Calculated properties

[r²SCAN+D3(BJ)-ATM] BaAu3Tl3 (space group Pmmn, #59): atomic volume = 26.0 A^3/atom
[r²SCAN-L] rhombohedral La2MnNiO6 (space group R-3), Co substituting for Ni, 1 in 4: net magnetic moment of the simulation cell (spin only) = 20.99 μ_B, highest spin moment of any atom = 2.853 μ_B
[DFT-PBEsol] CsRbOsO4 (space group I-4, #82): G_H = 3.34 GPa, modulus of elasticity (Hill average) = 9.33 GPa, C11 = 26.32 GPa, C12 = 12.21 GPa, C13 = 11.14 GPa
[DFT-PBEsol] Ti2Ni (space group Fd-3m, #227), Ti-site La (14-fold site), 1 of 16 replaced: substitution energy = 1.60 eV
[DD-r²SCANH] AuN2Se (space group P-1, #2): calculated energy band gap = 2.18 eV
[HSE12s] Pd2TeSe6 (space group P-31m), (11-20) surface, 6.7 Å film: ionization potential (IP) = 5.45 eV
[DFT-PBEsol] α-tin, substitutional Te impurity, 1 of 32 replaced: substitution energy = 0.85 eV
[MACE-MPA-0 (machine-learned potential)] Co2V2O7 (space group C2/m): lowest optical phonon frequency at Γ (imaginary shown as negative) = 53.90 cm⁻¹
[optB88-vdW] La6CoZn2 (space group P-62m, #189), Zn-site Au, 1 of 6 replaced: near-Fermi-level density of states (DOS, window half-width ≈ 0.4 eV) = 1.269 states/eV per atom
[rev-vdW-DF2] ScPd4Ga2Al (space group R-3m, #166), (10-10) surface plane, 3.8 Å thick film: calculated energy band gap = 0.00 eV
[DFT (LDA)] orthorhombic silicon diphosphide (space group Pnma, #62), 2D sheet, 1-layer-thick film: m_h* (harmonic average over directions) = 2.224 mₑ
[DFT-r2SCAN] LaRu2GeP (space group I4mm, #107), (100) surface plane, 8.3 Å thick film: surface energy per unit area = 1.74 J/m2
[DFT (LDA)] Cs2NaTiF6 (space group Fm-3m) (remark: doubtful: it includes the strain energy of another functional's geometry): enthalpy of formation = -3.41 eV atom⁻¹
[DFT-HSE06] A15 Cr3Ge, Ge-site Ga, with 12.5% gallium: near-Fermi-level density of states (DOS, window half-width ≈ 0.4 eV) = 0.528 states/eV per atom
[LAK] Mg6SeSTe4 (space group Cm, #8): electron band mass = 0.24 mₑ
[DFT-HSE06] EuIrSn2 (space group Cmcm, #63), (010) surface plane, 11.0 Å thick film (remark: doubtful: it includes the strain energy of another functional's geometry): surface energy per unit area = 0.70 J/m2
[DFT-r2SCAN] MgZr2Mo (space group P4/mmm, #123): near-Fermi-level density of states (DOS, window half-width ≈ 0.2 eV) = 0.898 states/eV per atom, mean Fermi speed = 3.333 10⁵ m/s
[DFT-r2SCAN] BiInO3 (space group Pna21), (010) surface, 8.4 Å film: ionization potential (IP) = 5.90 eV
[SOGGA11] D03-ordered triiron aluminide, Fe-site Cd (next to 8 Fe), 1 of 24 replaced (remark: doubtful: it includes the strain energy of another functional's geometry): substitution energy = 1.88 eV
[SCAN+rVV10] CsBrClF (space group P63mc) (remark: doubtful: it includes the strain energy of another functional's geometry): mixing enthalpy with respect to P63/mmc CsBrF2 and P63/mmc CsBrCl2 = -0.987 meV/atom
[DFT (LDA)] Fe2Al3Si (space group Fd-3m): near-Fermi-level density of states (DOS, window half-width ≈ 0.4 eV) = 0.588 states/eV per atom
[DFT-PBEsol] Rb2SnZn2Te4 (space group C2/m, #12): atomic volume = 33.1 A^3/atom
[PET-OMat-S (machine-learned potential)] Cr6Rh5Pt (space group Immm): lowest optical phonon frequency at Γ (imaginary shown as negative) = 94.69 cm⁻¹
[DFT-PBEsol] ordered Cd0.8Hg0.2Se0.2Te0.8 (space group Cm, #8): θ_D from elastic constants = 158.2 K
[DFT-r2SCAN] β-germanium nitride (space group P63/m, #176), Ge-site Au, 1 of 18 replaced: net magnetic moment of the simulation cell (spin only) = 1 μ_B, highest spin moment of any atom = 0.299 μ_B
[HSE12s] Te2As2S (space group R-3m, #166), 2D sheet, N = 3 layers: calculated energy band gap = 1.14 eV
[SevenNet-0 (machine-learned potential)] Hf2ZrCoNi2Al3 (space group Amm2, #38): K_0 = 122 GPa
[DFT-r2SCAN] Pb6SSe2Te3 (space group P3m1, #156), Pb-site Sb (site 1 of 6), 1 of 18 replaced: substitution energy = 1.74 eV
[DFT-r2SCAN] Sc2InN3 (space group P4/nmm, #129): calculated widest gap in the density of states around E_F = 0.648 eV, calculated HOMO-LUMO energy gap ΔE_HL = 0.648 eV
[DFT-PBEsol] Mn2NiAs (space group F-43m, #216): near-Fermi-level density of states (DOS, window half-width ≈ 0.4 eV) = 0.941 states/eV per atom, spin polarisation near the Fermi level = -1.37 %, highest spin moment of any atom = 2.896 μ_B
[DFT-PBEsol] VMo2TaS8 (space group Pmm2), neutral Mo vacancy (site 1 of 2), 24-atom cell, from the pure elements (remark: doubtful: it includes the strain energy of another functional's geometry): energy of formation = 5.39 eV
[DFT-HSE06] Pt5Ag6 (space group C2/m): calculated energy band gap = 0.00 eV